Computed values

r2SCAN+rVV10 gives the ligand transfer F* + SiCl4 → Cl* + SiFCl3, which hands Cl to a top Mg atom (originally bonded to 5 F) on MgF2 surface with (110) orientation (surface area of 1.58 nm² per cell) (remark: the ligand ends on another atom) a ZPVE correction to ΔE_rxn (separated products relative to separated reactants) of 0.01 eV.
PBEsol on r2SCAN geometries gives Mn on V's site in V2N [P-31m] (rich limits set by the pure elements or spontaneous vacancies, ignoring other compounds) (remark: not checked against measurements) a heat of solution of bulk manganese at the V-rich limit of 1.26 eV and a heat of solution of bulk manganese at the N-rich limit of -0.43 eV.
optB88-vdW//rev-vdW-DF2 gives the reaction Ni(iPr-amd)2* → Ni(CH3CH(CH2)NC(CH3)NCH(CH3)CH3)(iPr-amd)* + H* on Al/Ni-terminated NiAl(110) precovered with 21.9 Ni per nm² (1.64 nm² cell, iPr-amd: N,N'-diisopropylacetamidinate) (remark: the same calculation in rev-vdW-DF2 missed its lab check on clean surfaces' barriers; the barrier may be far too high, as the path may not begin at the reactant's lowest pose; the surface itself rearranges; the program warned about an electronic state) an activation barrier relative to the adsorbed reactant of 1.26 eV and a transition-state energy referenced to the vapour-phase reactant of -3.54 eV.
binary-encounter-Bethe (BEB) theory on G0W0 levels//ωB97X-D3(BJ) predicts that gaseous Cu(acac)(CO) (name: (acetylacetonato)(carbonyl)copper) (remark: not checked against measurements) has a total ionisation cross section σ_ion for 10 eV electrons of 0.370 Å², a total ionisation cross section σ_ion for 12 eV electrons of 1.14 Å², a total ionisation cross section σ_ion for 15 eV electrons of 2.77 Å², a total ionisation cross section σ_ion for 20 eV electrons of 6.87 Å², a total ionisation cross section σ_ion for 30 eV electrons of 13.5 Å² and a total ionisation cross section σ_ion for 50 eV electrons of 19.7 Å².
HSE06 at r2SCAN's lattice predicts that La on Hf's site next to N on O's site in HfO2 [Pca21] (charge 0, at a 4-fold site of O, C1 symmetry) (remark: the structure may be metastable in r2SCAN) has a d(N–O) at the defect of 1.504 Å.
binary-encounter-Bethe (BEB) theory on G0W0 levels//ωB97X-D3(BJ) predicts that gaseous W(C2H4)(CO)5 (name: pentacarbonyl(ethylene)tungsten) (remark: not checked against measurements) has a maximum total electron-impact ionization cross section of 26.9 Å² and an electron energy at the ionization cross section maximum of 82 eV.
LC-ωPBE-D3(BJ)/SMD//B3LYP-D4 predicts that the aqueous oxidation of the Si-H bond of SiH2(CH3)-H (a cluster model of hydrogen-rich SiC or SiCO) by HO2⁻ (extra explicit H2O: 3, etchant: 1 mol/L, reaction type: multistep oxidation) (remark: this method missed its lab check) has a ΔG_RC relative to isolated reactants (T = 25 °C) of 18.0 kJ mol⁻¹, a ΔG‡(TS1) vs. separated reactants (Si–O formation, 25 °C) of 43.2 kJ mol⁻¹, a ΔG(separated reactants → intermediate adduct) at 25 °C of 35.8 kJ mol⁻¹, a ΔG(25 °C) for separated reactants → TS2 (Si–H and O–O cleavage with H–O formation and H transfer) of 108.7 kJ mol⁻¹ and a ΔG(separated reactants → product complex) at 25 °C of -425.5 kJ mol⁻¹.
r2SCAN on HSE06 geometries predicts that Li incorporated on the Ga sublattice (Li_Ga) in monoclinic gallium(III) oxide (charge -1, spin 1/2, on the Ga site with 4 O at a mean 1.84 Å, about Cs symmetry, nucleus: O with 2 Ga at 1.78 to 1.84 Å and 1 Li at 1.83 Å, 2.94 Å from the atom with the most spin, mean of 2 alike) has a ¹⁷O quadrupole coupling constant of -5.40 MHz and a Voronoi atomic spin population ρ of 0.050 electrons.
LAK with a full core hole on r2SCAN geometries gives an O atom (of a hydroxyl; neighbours Ga at 1.88 Å (which has 4 O), Ga at 1.88 Å (4 O); H at 1.015 Å; 1.01 Å from the defect) at interstitial H (charge +1; as a hydroxyl; nearest metals Ga at 2.4 Å, Ga at 2.6 Å, Zn at 2.6 Å, Ga at 2.6 Å and Zn at 3.2 Å) in amorphous ternary oxide containing gallium and zinc in a mole ratio of 2 to 1 (remark: such values missed their lab check; a learned potential made the glass) a defect-induced shift of the same atom's O K-edge onset of 1.64 eV and a centre-of-gravity shift of the O K-edge absorption spectrum with respect to the same atom in the defect-free cell of 1.27 eV.
ωB97M-V/SMD//B3LYP-D4 gives aqueous Si–Si oxidation with ClO⁻ as the oxidant at the SiH2-Si edge unit of a Si(100) cluster model (ten-atom Si cage, dangling bonds saturated with hydrogen) (extra explicit H2O: 3, etchant: 1 mol/L, reaction type: multistep oxidation) (remark: this method missed its lab check) a ΔG_RC relative to isolated reactants (T = 25 °C) of 35.5 kJ mol⁻¹, a ΔG‡(TS1) vs. separated reactants (Si–O formation, 25 °C) of 44.6 kJ mol⁻¹, a ΔG(separated reactants → intermediate adduct) at 25 °C of 36.8 kJ mol⁻¹, a Gibbs energy of the second transition state relative to the separated reactants (Si-O forms, Si-Si breaks and O-Cl breaks, 25 °C) of 61.2 kJ/mol and a ΔG(separated reactants → product complex) at 25 °C of -414.7 kJ mol⁻¹.
HISS predicts that N incorporated on the O sublattice (N_O) in alpha-quartz germania (total magnetic moment 2 μB for q = +1 and 1 μB for q = 0) (remark: the same atoms are lower as another defect; this method missed its lab check) has a charge-state transition level (+1/0) referenced to the VBM of 2.13 eV and a charge-state transition level (+1/0) under the CBM of 4.78 eV.
PBEsol on r2SCAN geometries gives one impact of a neutral 25 eV Xe atom on Si(100)-(2×1), with one Cl on each dimer atom (incident along the normal, on a line that passes 1.91 Å from Si 1.2 Å below the top and 0.14 Å from Si 2.5 Å below the top, slab at 0 K, at the moment of the greatest force on the projectile) (remark: not checked against measurements; one trajectory, not a mean) a potential energy V (zero for the slab at rest with the projectile far away) of 8.13 eV.